Relaxed structures from a DFT study of 4H-SiC (P63mc) with Bi on 0.781% of the Si sites (3.8×10²⁰ cm⁻³); periodic array of neutral dopants, site beside 4 C (quasi-cubic), at the undoped r2SCAN lattice

They can include metastable forms, forms that only their symmetry keeps from distorting, and reference structures, such as a clean host or a free molecule. Many lattices were held, and may come from another functional.

A doped cell (1 Bi, 128 C and 127 Si atoms), relaxed in r2SCAN on the undoped crystal's lattice:
256
Lattice="12.3113 0 0 -6.1556 10.6619 0 0 0 20.1545" pbc="T T T"
Bi 0 0 0.019
Si -3.076 5.332 0
Si 3.076 5.332 0
Si 0 10.66 0
C 3.074 -0.001 1.89
C 6.156 -0.001 1.891
C 9.238 -0.001 1.89
C -1.536 2.662 1.89
C 1.536 2.662 1.89
C 4.616 2.665 1.888
C 7.695 2.665 1.888
C -3.077 5.331 1.891
C 0 5.33 1.888
C 3.077 5.331 1.891
C 6.156 5.332 1.888
C -4.618 8 1.89
C -1.54 7.997 1.888
C 1.54 7.997 1.888
C 4.618 8 1.89
C 0 0 2.213
Si 3.079 1.778 2.528
Si 6.156 1.777 2.521
Si 9.232 1.778 2.528
Si -1.54 4.446 2.525
Si 1.54 4.446 2.525
Si 4.617 4.442 2.521
Si 7.695 4.442 2.521
Si -3.076 7.106 2.525
Si 0 7.108 2.521
Si 3.076 7.106 2.525
Si 6.156 7.107 2.528
Si -1.536 9.773 2.525
Si 1.536 9.773 2.525
Si 0 1.814 2.598
Si -4.584 9.755 2.598
Si 4.584 9.755 2.598
C 3.075 1.775 4.424
C 6.156 1.777 4.416
C 9.236 1.775 4.424
C -1.54 4.444 4.419
C 1.54 4.444 4.419
C 4.617 4.442 4.416
C 7.694 4.442 4.416
C -3.077 7.106 4.419
C 0 7.108 4.415
C 3.077 7.106 4.419
C 6.156 7.111 4.424
C -1.537 9.774 4.419
C 1.537 9.774 4.419
C 0 1.804 4.47
C -4.594 9.76 4.47
C 4.594 9.76 4.47
Si 6.156 0.001 5.042
Si 4.617 2.666 5.043
Si 7.694 2.666 5.043
Si -3.079 5.33 5.042
Si 0 5.331 5.042
Si 3.079 5.33 5.042
Si 6.156 5.33 5.043
Si -1.539 7.996 5.042
Si 1.539 7.996 5.042
Si 0 0 5.051
Si 3.089 0 5.064
Si 9.223 0 5.064
Si -1.544 2.675 5.064
Si 1.544 2.675 5.064
Si -4.611 7.987 5.064
Si 4.611 7.987 5.064
C 0 0 6.938
C 3.083 0.003 6.944
C 6.156 0.001 6.93
C 9.228 0.003 6.944
C 1.544 2.668 6.944
C 4.618 2.666 6.93
C 7.694 2.666 6.93
C 10.767 2.668 6.944
C 0 5.331 6.928
C 3.079 5.33 6.93
C 6.156 5.33 6.93
C 9.232 5.33 6.93
C -1.539 7.996 6.928
C 1.539 7.996 6.928
C 4.617 7.99 6.944
C 7.694 7.99 6.944
Si 1.54 0.889 7.568
Si 4.619 0.891 7.567
Si 7.692 0.891 7.567
Si 10.771 0.889 7.568
Si 0 3.555 7.565
Si 3.081 3.555 7.567
Si 6.156 3.554 7.561
Si 9.23 3.555 7.567
Si -1.539 6.219 7.559
Si 1.539 6.219 7.559
Si 4.618 6.216 7.567
Si 7.694 6.216 7.567
Si -3.077 8.884 7.565
Si 0 8.885 7.559
Si 3.077 8.884 7.565
Si 6.156 8.883 7.568
C 1.539 0.889 9.458
C 4.618 0.89 9.457
C 7.693 0.89 9.457
C 10.772 0.889 9.458
C 0 3.555 9.456
C 3.08 3.554 9.457
C 6.156 3.554 9.454
C 9.231 3.554 9.457
C -1.54 6.219 9.451
C 1.54 6.219 9.451
C 4.617 6.218 9.457
C 7.694 6.218 9.457
C -3.077 8.885 9.456
C 0 8.886 9.451
C 3.077 8.885 9.456
C 6.156 8.885 9.458
Si 0 0 10.079
Si 3.078 0 10.079
Si 6.156 0.001 10.077
Si 9.233 0 10.079
Si -1.539 2.666 10.079
Si 1.539 2.666 10.079
Si 4.618 2.666 10.08
Si 7.693 2.666 10.08
Si -3.078 5.331 10.077
Si 0 5.332 10.075
Si 3.078 5.331 10.077
Si 6.156 5.329 10.08
Si -4.617 7.996 10.079
Si -1.538 7.996 10.075
Si 1.538 7.996 10.075
Si 4.617 7.996 10.079
C 0 0 11.964
C 3.078 0 11.965
C 6.156 0.001 11.962
C 9.233 0 11.965
C -1.539 2.666 11.965
C 1.539 2.666 11.965
C 4.618 2.666 11.966
C 7.694 2.666 11.966
C -3.078 5.331 11.962
C 0 5.332 11.96
C 3.078 5.331 11.962
C 6.156 5.33 11.966
C -4.616 7.996 11.965
C -1.538 7.996 11.96
C 1.538 7.996 11.96
C 4.616 7.996 11.965
Si 0 1.775 12.594
Si 3.079 1.778 12.594
Si 6.156 1.777 12.596
Si 9.232 1.778 12.594
Si -1.539 4.445 12.59
Si 1.539 4.445 12.59
Si 4.616 4.443 12.596
Si 7.695 4.443 12.596
Si -3.075 7.107 12.59
Si 0 7.108 12.593
Si 3.075 7.107 12.59
Si 6.156 7.107 12.594
Si -4.618 9.774 12.594
Si -1.537 9.772 12.59
Si 1.537 9.772 12.59
Si 4.618 9.774 12.594
C 0 1.775 14.488
C 3.079 1.778 14.485
C 6.156 1.777 14.49
C 9.232 1.778 14.485
C -1.538 4.448 14.479
C 1.538 4.448 14.479
C 4.616 4.443 14.49
C 7.695 4.443 14.49
C -3.073 7.106 14.479
C 0 7.108 14.486
C 3.073 7.106 14.479
C 6.156 7.107 14.485
C -4.618 9.774 14.488
C -1.534 9.77 14.479
C 1.534 9.77 14.479
C 4.618 9.774 14.488
Si 0 0 15.12
Si -1.538 2.675 15.097
Si 1.538 2.675 15.097
Si 4.617 2.666 15.113
Si 7.694 2.666 15.113
Si -3.076 5.332 15.108
Si 0 5.332 15.108
Si 3.076 5.332 15.108
Si 6.156 5.331 15.113
Si -4.608 7.992 15.097
Si -1.538 7.996 15.108
Si 1.538 7.996 15.108
Si 4.608 7.992 15.097
Si -3.07 10.656 15.097
Si 0 10.66 15.108
Si 3.07 10.656 15.097
C 0 0 17.037
C -1.541 2.684 16.974
C 1.541 2.684 16.974
C 4.617 2.666 17.003
C 7.694 2.666 17.003
C -3.076 5.332 16.996
C 0 5.334 16.998
C 3.076 5.332 16.996
C 6.156 5.331 17.003
C -4.601 7.985 16.974
C -1.536 7.995 16.998
C 1.536 7.995 16.998
C 4.601 7.985 16.974
C -3.06 10.654 16.974
C 0 10.66 16.996
C 3.06 10.654 16.974
Si 1.587 0.916 17.577
Si 4.621 0.887 17.628
Si 7.69 0.887 17.628
Si 10.724 0.916 17.577
Si 0 3.555 17.614
Si 3.079 3.558 17.628
Si 6.156 3.554 17.632
Si 9.232 3.558 17.628
Si -1.538 6.22 17.629
Si 1.538 6.22 17.629
Si 4.614 6.216 17.628
Si 7.698 6.216 17.628
Si 6.156 8.829 17.577
Si -3.077 8.884 17.614
Si 0 8.884 17.629
Si 3.077 8.884 17.614
C 1.775 1.025 19.426
C 10.537 1.025 19.426
C 6.156 8.613 19.426
C 4.651 0.89 19.526
C 7.661 0.89 19.526
C 0 3.55 19.52
C 3.096 3.582 19.526
C 6.156 3.554 19.528
C 9.215 3.582 19.526
C -1.538 6.22 19.527
C 1.538 6.22 19.527
C 4.601 6.189 19.526
C 7.71 6.189 19.526
C -3.081 8.887 19.52
C 0 8.884 19.527
C 3.081 8.887 19.52
Si 3.144 0.004 20.147
Si 9.167 0.004 20.147
Si 1.575 2.721 20.147
Si 10.736 2.721 20.147
Si 4.587 7.937 20.147
Si 7.724 7.937 20.147
Si 4.622 2.669 20.151
Si 7.689 2.669 20.151
Si 0 5.334 20.15
Si 6.156 5.325 20.151
Si -1.536 7.995 20.15
Si 1.536 7.995 20.15

A doped cell (1 Bi, 128 C and 127 Si atoms), relaxed in r2SCAN on the undoped crystal's lattice:
256
Lattice="12.3113 0 0 -6.1556 10.6619 0 0 0 20.1545" pbc="T T T"
Si 0.002 0.001 0.008
Si 3.08 0 0.006
Si 6.153 0 0.006
Si 9.231 0.001 0.008
Si -1.539 2.668 0.005
Si 1.54 2.668 0.006
Si 4.617 2.665 0.002
Si 7.694 2.668 0.006
Si -3.077 5.331 0.001
Si -0.001 5.331 0.001
Si 3.076 5.329 0.006
Si 6.157 5.329 0.006
Si -4.615 7.995 0.005
Si -1.539 7.996 0.001
Si 1.537 7.995 0.005
Si 4.617 7.994 0.008
C 0 0 1.893
C 3.079 -0.001 1.891
C 6.155 -0.001 1.891
C 9.233 0 1.893
C -1.539 2.667 1.891
C 1.539 2.667 1.891
C 4.617 2.665 1.888
C 7.695 2.667 1.891
C -3.077 5.331 1.888
C -0.001 5.331 1.888
C 3.077 5.331 1.891
C 6.157 5.331 1.891
C -4.616 7.996 1.891
C -1.539 7.995 1.888
C 1.538 7.996 1.891
C 4.617 7.996 1.893
Si 0 1.778 2.52
Si 3.078 1.777 2.518
Si 6.155 1.777 2.518
Si 9.234 1.778 2.52
Si -1.539 4.443 2.52
Si 1.537 4.443 2.519
Si 4.617 4.442 2.518
Si 7.696 4.443 2.519
Si -3.077 7.108 2.52
Si -0.001 7.108 2.52
Si 3.077 7.108 2.52
Si 6.157 7.108 2.52
Si -4.616 9.773 2.52
Si -1.539 9.772 2.519
Si 1.538 9.773 2.52
Si 4.617 9.773 2.521
C -0.001 1.777 4.413
C 3.078 1.777 4.411
C 6.156 1.777 4.411
C 9.234 1.777 4.413
C -1.539 4.443 4.414
C 1.537 4.444 4.41
C 4.617 4.443 4.411
C 7.697 4.444 4.41
C -3.077 7.108 4.414
C 0 7.108 4.414
C 3.077 7.108 4.413
C 6.156 7.108 4.413
C -4.617 9.773 4.413
C -1.539 9.771 4.41
C 1.539 9.773 4.413
C 4.617 9.773 4.414
Si 0 0 5.034
Si 9.233 0 5.034
Si -1.539 2.666 5.035
Si 1.539 2.668 5.03
Si 4.617 2.665 5.032
Si 7.695 2.668 5.03
Si -3.077 5.331 5.037
Si -0.001 5.331 5.037
Si 3.076 5.33 5.03
Si 6.158 5.33 5.03
Si -4.616 7.996 5.035
Si -1.539 7.996 5.037
Si 1.538 7.996 5.035
Si 4.617 7.996 5.034
Si -3.076 10.661 5.03
Si -0.002 10.661 5.03
C 0.002 0.001 6.924
C 9.231 0.001 6.924
C -1.539 2.666 6.925
C 1.539 2.67 6.916
C 4.617 2.665 6.918
C 7.695 2.67 6.916
C -3.077 5.331 6.926
C 0 5.331 6.926
C 3.074 5.329 6.916
C 6.16 5.329 6.916
C -4.616 7.996 6.925
C -1.539 7.996 6.926
C 1.538 7.996 6.925
C 4.617 7.994 6.924
C -3.074 10.66 6.916
C -0.004 10.66 6.916
Si 1.55 0.895 7.534
Si 4.617 0.889 7.547
Si 7.683 0.895 7.534
Si 10.772 0.891 7.548
Si 3.078 3.554 7.547
Si 6.155 3.554 7.547
Si 4.617 6.206 7.534
Si 3.076 8.884 7.548
Si 6.158 8.884 7.548
Si 0.001 3.555 7.553
Si 9.233 3.555 7.553
Si -1.539 6.219 7.557
Si 1.539 6.218 7.553
Si 7.695 6.218 7.553
Si -3.077 8.885 7.553
Si -0.001 8.885 7.553
C 1.563 0.902 9.419
C 4.617 0.891 9.441
C 7.67 0.902 9.419
C 3.08 3.553 9.441
C 6.154 3.553 9.441
C 4.617 6.191 9.419
C 10.772 0.889 9.452
C 0.001 3.554 9.451
C 9.233 3.554 9.451
C -1.539 6.219 9.453
C 1.54 6.219 9.451
C 7.694 6.219 9.451
C -3.078 8.886 9.451
C 0 8.886 9.451
C 3.078 8.885 9.452
C 6.156 8.885 9.452
Si 0.037 0.022 10.012
Si 9.196 0.022 10.012
Si 4.617 7.953 10.012
Si 3.088 0.003 10.066
Si 6.146 0.003 10.066
Si -1.539 2.669 10.074
Si 1.546 2.673 10.066
Si 4.617 2.665 10.069
Si 7.687 2.673 10.066
Si -3.078 5.331 10.076
Si 0 5.331 10.076
Si 3.075 5.321 10.066
Si 6.158 5.321 10.066
Si -4.613 7.994 10.074
Si -1.539 7.996 10.076
Si 1.535 7.994 10.074
C 0.212 0.122 11.879
C 9.022 0.122 11.879
C 4.617 7.752 11.879
C 3.108 0.007 11.958
C 6.126 0.007 11.958
C 1.56 2.688 11.958
C 4.617 2.665 11.96
C 7.674 2.688 11.958
C 10.772 2.661 11.969
C -3.078 5.331 11.966
C 0 5.331 11.966
C 3.069 5.302 11.958
C 6.165 5.302 11.958
C -1.539 7.997 11.966
C 1.542 7.998 11.969
C 7.691 7.998 11.969
Si 0.04 1.835 12.598
Si 3.086 1.782 12.595
Si 6.147 1.782 12.595
Si 9.194 1.835 12.598
Si -1.539 4.447 12.599
Si 1.539 4.442 12.596
Si 4.617 4.433 12.595
Si 7.694 4.442 12.596
Si 3.047 7.044 12.598
Si 6.186 7.044 12.598
Si -3.073 7.105 12.599
Si -0.004 7.105 12.599
Si -4.546 9.779 12.598
Si -1.539 9.774 12.596
Si 1.469 9.779 12.598
Bi 4.617 9.773 12.595
C 0.002 1.775 14.493
C 3.079 1.778 14.491
C 6.154 1.778 14.491
C 9.231 1.775 14.493
C -1.539 4.442 14.493
C 1.539 4.442 14.492
C 4.617 4.441 14.491
C 7.694 4.442 14.492
C -3.078 7.108 14.493
C 0 7.108 14.493
C 3.081 7.107 14.493
C 6.153 7.107 14.493
C -4.618 9.776 14.493
C -1.539 9.774 14.492
C 1.54 9.776 14.493
C 4.617 9.773 14.746
Si 3.083 0.004 15.124
Si 6.15 0.004 15.124
Si -1.539 2.668 15.122
Si 1.545 2.668 15.124
Si 4.617 2.665 15.12
Si 7.688 2.668 15.124
Si -3.078 5.331 15.12
Si 0 5.331 15.12
Si 3.079 5.324 15.124
Si 6.155 5.324 15.124
Si -4.615 7.995 15.122
Si -1.539 7.996 15.12
Si 1.537 7.995 15.122
Si 0.038 0.022 15.185
Si 9.195 0.022 15.185
Si 4.617 7.952 15.185
C 0.014 0.008 17.049
C 3.079 0.001 17.01
C 6.155 0.001 17.01
C 9.219 0.008 17.049
C -1.539 2.664 17.008
C 1.54 2.666 17.01
C 4.617 2.665 17.007
C 7.693 2.666 17.01
C -3.078 5.331 17.006
C 0 5.331 17.006
C 3.079 5.33 17.01
C 6.155 5.33 17.01
C -4.618 7.997 17.008
C -1.539 7.997 17.006
C 1.54 7.997 17.008
C 4.617 7.98 17.049
Si 4.617 0.889 17.64
Si 0.001 3.555 17.64
Si 3.078 3.554 17.64
Si 6.155 3.554 17.64
Si 9.233 3.555 17.64
Si -1.539 6.219 17.637
Si 1.538 6.218 17.64
Si 7.695 6.218 17.64
Si -3.076 8.885 17.64
Si -0.001 8.885 17.64
Si 1.551 0.895 17.66
Si 7.682 0.895 17.66
Si 10.772 0.894 17.657
Si 4.617 6.205 17.66
Si 3.073 8.882 17.657
Si 6.161 8.882 17.657
C 1.544 0.891 19.545
C 4.617 0.888 19.533
C 7.69 0.891 19.545
C 10.772 0.89 19.543
C 0 3.554 19.532
C 3.078 3.554 19.533
C 6.156 3.554 19.533
C 9.233 3.554 19.532
C -1.539 6.219 19.53
C 1.539 6.219 19.532
C 4.617 6.214 19.545
C 7.694 6.219 19.532
C -3.078 8.885 19.532
C 0 8.885 19.532
C 3.077 8.884 19.543
C 6.157 8.884 19.543

A doped cell (1 Bi, 128 C and 127 Si atoms, net moment 0.8 μB), relaxed in r2SCAN on the undoped crystal's lattice:
256
Lattice="12.3113 0 0 -6.1556 10.6619 0 0 0 20.1545" pbc="T T T"
Bi 0 0 0.022
Si -3.076 5.332 0
Si 3.076 5.332 0
Si 0 10.66 0
C 3.073 -0.001 1.89
C 9.238 -0.001 1.89
C -1.536 2.662 1.89
C 1.536 2.662 1.89
C 4.616 2.665 1.888
C 7.696 2.665 1.888
C -3.077 5.332 1.891
C 0 5.33 1.888
C 3.077 5.332 1.891
C 6.156 5.332 1.888
C -4.618 8.001 1.89
C -1.54 7.997 1.888
C 1.54 7.997 1.888
C 4.618 8.001 1.89
C 0 10.661 1.891
C 0 0 2.229
Si 3.078 1.777 2.527
Si 6.156 1.777 2.521
Si 9.233 1.777 2.527
Si -1.54 4.445 2.525
Si 1.54 4.445 2.525
Si 4.617 4.442 2.521
Si 7.695 4.442 2.521
Si -3.076 7.106 2.525
Si 0 7.108 2.52
Si 3.076 7.106 2.525
Si 6.156 7.107 2.527
Si -1.537 9.773 2.525
Si 1.537 9.773 2.525
Si 0 1.813 2.6
Si -4.586 9.755 2.6
Si 4.586 9.755 2.6
C 3.075 1.775 4.424
C 6.156 1.777 4.415
C 9.236 1.775 4.424
C -1.54 4.444 4.419
C 1.54 4.444 4.419
C 4.617 4.442 4.415
C 7.694 4.442 4.415
C -3.077 7.106 4.419
C 0 7.108 4.415
C 3.077 7.106 4.419
C 6.156 7.111 4.424
C -1.537 9.774 4.419
C 1.537 9.774 4.419
C 0 1.805 4.472
C -4.592 9.759 4.472
C 4.592 9.759 4.472
Si 0 0 5.049
Si 6.156 0.001 5.042
Si 4.617 2.666 5.042
Si 7.694 2.666 5.042
Si -3.079 5.33 5.042
Si 0 5.331 5.042
Si 3.079 5.33 5.042
Si 6.156 5.33 5.042
Si -1.539 7.996 5.042
Si 1.539 7.996 5.042
Si 3.089 -0.001 5.065
Si 9.222 -0.001 5.065
Si -1.544 2.676 5.065
Si 1.544 2.676 5.065
Si -4.611 7.987 5.065
Si 4.611 7.987 5.065
C 0 0 6.938
C 3.083 0.003 6.944
C 6.156 0.001 6.93
C 9.228 0.003 6.944
C 1.544 2.669 6.944
C 4.618 2.666 6.93
C 7.694 2.666 6.93
C 10.767 2.669 6.944
C 0 5.331 6.928
C 3.079 5.33 6.93
C 6.156 5.33 6.93
C 9.232 5.33 6.93
C -1.539 7.996 6.928
C 1.539 7.996 6.928
C 4.617 7.99 6.944
C 7.695 7.99 6.944
Si 1.54 0.889 7.568
Si 4.619 0.891 7.567
Si 7.692 0.891 7.567
Si 10.771 0.889 7.568
Si 0 3.555 7.565
Si 3.081 3.555 7.567
Si 6.156 3.554 7.56
Si 9.23 3.555 7.567
Si -1.539 6.219 7.559
Si 1.539 6.219 7.559
Si 4.618 6.216 7.567
Si 7.694 6.216 7.567
Si -3.077 8.884 7.565
Si 0 8.885 7.559
Si 3.077 8.884 7.565
Si 6.156 8.884 7.568
C 1.539 0.889 9.458
C 4.618 0.89 9.457
C 7.693 0.89 9.457
C 10.772 0.889 9.458
C 0 3.555 9.456
C 3.08 3.554 9.457
C 6.156 3.554 9.454
C 9.231 3.554 9.457
C -1.54 6.219 9.451
C 1.54 6.219 9.451
C 4.617 6.217 9.457
C 7.694 6.217 9.457
C -3.077 8.885 9.456
C 0 8.886 9.451
C 3.077 8.885 9.456
C 6.156 8.885 9.458
Si 0 0 10.079
Si 3.078 0 10.078
Si 6.156 0.001 10.077
Si 9.233 0 10.078
Si -1.539 2.666 10.078
Si 1.539 2.666 10.078
Si 4.618 2.666 10.08
Si 7.693 2.666 10.08
Si -3.078 5.331 10.077
Si 0 5.332 10.075
Si 3.078 5.331 10.077
Si 6.156 5.329 10.08
Si -4.617 7.996 10.078
Si -1.538 7.996 10.075
Si 1.538 7.996 10.075
Si 4.617 7.996 10.078
C 0 0 11.963
C 3.078 0 11.965
C 6.156 0.001 11.962
C 9.233 0 11.965
C -1.539 2.666 11.965
C 1.539 2.666 11.965
C 4.618 2.666 11.965
C 7.693 2.666 11.965
C -3.078 5.331 11.962
C 0 5.332 11.96
C 3.078 5.331 11.962
C 6.156 5.33 11.965
C -4.616 7.996 11.965
C -1.538 7.996 11.96
C 1.538 7.996 11.96
C 4.616 7.996 11.965
Si 0 1.775 12.594
Si 3.079 1.778 12.593
Si 6.156 1.777 12.596
Si 9.232 1.778 12.593
Si -1.538 4.445 12.59
Si 1.538 4.445 12.59
Si 4.616 4.443 12.596
Si 7.695 4.443 12.596
Si -3.075 7.107 12.59
Si 0 7.108 12.593
Si 3.075 7.107 12.59
Si 6.156 7.107 12.593
Si -4.618 9.774 12.594
Si -1.537 9.772 12.59
Si 1.537 9.772 12.59
Si 4.618 9.774 12.594
C 0 1.775 14.488
C 3.079 1.778 14.485
C 6.156 1.776 14.49
C 9.232 1.778 14.485
C -1.538 4.448 14.479
C 1.538 4.448 14.479
C 4.616 4.443 14.49
C 7.695 4.443 14.49
C -3.072 7.106 14.479
C 0 7.108 14.486
C 3.072 7.106 14.479
C 6.156 7.107 14.485
C -4.618 9.774 14.488
C -1.534 9.77 14.479
C 1.534 9.77 14.479
C 4.618 9.774 14.488
Si 0 0 15.121
Si -1.538 2.675 15.096
Si 1.538 2.675 15.096
Si 4.617 2.665 15.113
Si 7.695 2.665 15.113
Si -3.076 5.332 15.108
Si 0 5.332 15.109
Si 3.076 5.332 15.108
Si 6.156 5.331 15.113
Si -4.608 7.992 15.096
Si -1.538 7.996 15.109
Si 1.538 7.996 15.109
Si 4.608 7.992 15.096
Si -3.07 10.656 15.096
Si 0 10.66 15.108
Si 3.07 10.656 15.096
C 0 0 17.036
C -1.541 2.685 16.973
C 1.541 2.685 16.973
C 4.617 2.665 17.003
C 7.695 2.665 17.003
C -3.076 5.332 16.996
C 0 5.334 16.998
C 3.076 5.332 16.996
C 6.156 5.331 17.003
C -4.601 7.985 16.973
C -1.536 7.995 16.998
C 1.536 7.995 16.998
C 4.601 7.985 16.973
C -3.06 10.654 16.973
C 0 10.66 16.996
C 3.06 10.654 16.973
Si 1.588 0.917 17.578
Si 4.621 0.887 17.628
Si 7.69 0.887 17.628
Si 10.724 0.917 17.578
Si 0 3.555 17.615
Si 3.079 3.559 17.628
Si 6.156 3.554 17.632
Si 9.232 3.559 17.628
Si -1.538 6.22 17.629
Si 1.538 6.22 17.629
Si 4.613 6.216 17.628
Si 7.698 6.216 17.628
Si 6.156 8.829 17.578
Si -3.077 8.884 17.615
Si 0 8.884 17.629
Si 3.077 8.884 17.615
C 1.78 1.028 19.421
C 10.531 1.028 19.421
C 6.156 8.606 19.421
C 4.652 0.89 19.526
C 7.66 0.89 19.526
C 0 3.55 19.52
C 3.096 3.583 19.526
C 6.156 3.554 19.528
C 9.215 3.583 19.526
C -1.538 6.22 19.527
C 1.538 6.22 19.527
C 4.601 6.189 19.526
C 7.711 6.189 19.526
C -3.081 8.887 19.52
C 0 8.884 19.527
C 3.081 8.887 19.52
Si 3.143 0.005 20.146
Si 9.169 0.005 20.146
Si 1.576 2.719 20.146
Si 10.736 2.719 20.146
Si 4.589 7.938 20.146
Si 7.723 7.938 20.146
Si 4.622 2.669 20.151
Si 7.689 2.669 20.151
Si 0 5.333 20.15
Si 6.156 5.325 20.151
Si -1.537 7.995 20.15
Si 1.537 7.995 20.15
